Calculated properties

BeCd2Se3 (P3m1) by DFT-PBEsol → formation energy -0.54 eV per atom